Computed values

With LAK, we obtain for a Sn_Mg center in magnesium metagermanate ilmenite (substitution level 1/8) (remark: doubtful: it includes the strain energy of another functional's geometry) a substitution energy of 6.74 eV.
Calculations on Sn substituting for V in 1T-VSe2 (P-3m1) (1 in 9) with BEEF-vdW (remark: not the ground state; doubtful) yield a substitution energy of 1.90 eV.
With r2SCAN+SOC, we obtain for a Se_Sb center in MgCuSb (Cmc21) (substitution level 1/8) (remark: doubtful: it includes the strain energy of another functional's geometry) a substitution energy of 0.02 eV.
With HSE06+D3(BJ), we obtain for Ge substituting for S in beta-GaS (P63/mmc) (1 in 16) (remark: doubtful: it includes the strain energy of another functional's geometry) a substitution energy of 3.72 eV.
With PET-OMat-S (machine-learned potential), we obtain for a Bi_Se center (site 1 of 9) in Hf3Zr2SSe9 (P3m1) (substitution level 1/36) (remark: doubtful: it includes the strain energy of another functional's geometry) a substitution energy of 2.54 eV.
With DFT-PBEsol, we obtain for a Sn_Si center in ZrCo3Si2 (P6/mmm) (substitution level 1/12) a substitution energy of 2.73 eV.
With DFT-r2SCAN, we obtain for Cu substituting for Zn (site 1 of 3) in Mg2Zn3Se2Te3 (Cm) (1 in 9) a substitution energy of 1.30 eV.
With DFT-r2SCAN, we obtain for a C_N center (site 2 of 5) in Zr3Ti5N8 (F222) (substitution level 1/16) a substitution energy of 1.55 eV.
With DFT-r2SCAN, we obtain for an Ir_Pt center in L12-ordered CrPt3 (substitution level 1/24) (remark: doubtful) a substitution energy of 0.24 eV.
With PET-OMat-S (machine-learned potential), we obtain for Si substituting for Ga (site 1 of 3) in Ga3AlN3P (Pm) (1 in 12) a substitution energy of -0.36 eV.
With DFT-PBEsol, we obtain for a Mg_In center (2-fold site) in In2SnBi2 (C2/m) (substitution level 1/12) a substitution energy of -0.15 eV.
Calculations on a Zn_In center (site 2 of 4) in Ni6CuIn5 (P-6m2) (substitution level 1/15) with MACE-MPA-0 (machine-learned potential) yield a substitution energy of 0.00 eV.
Calculations on a Si_C center in V4SnC2Se (P-6m2) (substitution level 1/8) with PET-MAD-S 1.6 (machine-learned potential) yield a substitution energy of 2.02 eV.
With DFT-PBEsol, we obtain for Ca substituting for Sc (9-fold site) in Sc4N2Te3 (Pnma) (1 in 16) a substitution energy of 1.13 eV.
Calculations on Br substituting for Se (next to 3 Mo) in TiMo3Se6Te2 (Imm2) (1 in 12) with r2SCAN+D3(BJ) yield a substitution energy of 0.28 eV.
With DFT-PBEsol, we obtain for Mn substituting for Mo in Ta3Mo2 (I4/mmm) (1 in 10) a substitution energy of 0.03 eV.
Calculations on a Bi_Ge center in CuTiGe (I4/mmm) (substitution level 1/18) with DFT-r2SCAN yield a substitution energy of 1.93 eV.
Calculations on an In_Cu center (4-fold site) in paramelaconite (Cu4O3) (substitution level 1/16) with DFT-r2SCAN yield a substitution energy of -0.85 eV.
With mBEEF, we obtain for a Pb_Si center in Sc3SiC (Pm-3m) (substitution level 1/8) (remark: doubtful: it includes the strain energy of another functional's geometry) a substitution energy of -0.41 eV.
Calculations on Ir substituting for Cr in C15 NbCr2 (Fd-3m) (1 in 16) with DFT (LDA) (remark: doubtful: it includes the strain energy of another functional's geometry) yield a substitution energy of -0.85 eV.
With DFT-r2SCAN, we obtain for an In_Sn center in YZnSn (P63/mmc) (substitution level 1/12) (remark: doubtful) a substitution energy of 0.35 eV.
With DFT-PBEsol, we obtain for a Sn_Sc center in Ra2ScCuO4 (P4/mmm) (substitution level 1/4) a substitution energy of 6.05 eV.
Calculations on Si substituting for P (site 6 of 7) in Ga4Al4P7As (Cm) (1 in 21) with TM (remark: doubtful: it includes the strain energy of another functional's geometry) yield a substitution energy of 2.44 eV.
With DFT-HSE06, we obtain for Sb substituting for Y in tetragonal YNbO4 (I41/a) (1 in 8) (remark: doubtful: the cell's symmetry or starting geometry may have kept it from a lower structure) a substitution energy of 7.95 eV.